| crystal | symmetry | system | functional | remark | result |
|---|---|---|---|---|---|
| ordered Sc0.125Al0.875N | Cm, no. 8 | aluminum-on-scandium antisite defect (AlSc), in the growth environment that most promotes this defect | r2SCAN with HSE06 band edges | further charges may be stable; Its formation energy is below zero at every Fermi level, so either the crystal takes up this defect in bulk, or a competing phase that would limit it isn't listed | E_form (EF at midgap) -1.50 eV |
| Ag3VO4 | C2/c, no. 15 | neutral vacancy on the vanadium sublattice (v_V), V-rich | r2SCAN | - | energy of formation 11.96 eV |
| CrB | Cmcm | (111) surface, ending in B over Cr | r2SCAN | - | magnetic moment within the atomic spheres of the uppermost Cr atoms 1.45 μB |
| beta-Sn | - | La at infinite dilution | r2SCAN | it replaces Sn | heat of solution with respect to the pure elemental solute -1.32 eV; ΔV 15.6 Å³ per solute atom; strongest impurity–vacancy binding energy (vacancy on a neighbouring site) 1.00 eV |
| A15 Nb3Sb | - | neutral vacancy on the antimony sublattice (VSb), Sb-rich | r2SCAN | ends as Nb on Sb's site beside a vacancy of Nb | unrelaxed defect formation energy 5.71 eV; net moment change 0.0 μB |
| HfS2 | Fd-3m, no. 227 | vacancy on the hafnium sublattice (VHf) | HSE06 | - | transition level (2+/0) above Ev 0.60 eV; transition level (2+/0) below Ec 0.83 eV; transition level (0/2-) above Ev 1.07 eV; transition level (0/2-) below Ec 0.37 eV; transition level (2-/4-) above Ev 1.21 eV; transition level (2-/4-) below Ec 0.22 eV |
| BaY4Si5O17 | P21/m, no. 11 | barium-on-yttrium antisite defect (BaY), 4f site at (0.35, 0.66, 0.02) | HSE06 | further charges may be stable | acceptor level (0/1-) above Ev 0.98 eV; acceptor level (0/1-) below Ec 5.67 eV |
| tetragonal double perovskite Sr2GaSbO6(100) surface | - | terminated by 2 O, with Sr2GaSbO2 beneath | r2SCAN | - | occupied surface-state energy relative to the VBM 0.72 eV; surface LUMO depth below the bulk conduction band minimum 0.11 eV; mean of the two principal surface stresses (tension positive) 0.5 N/m |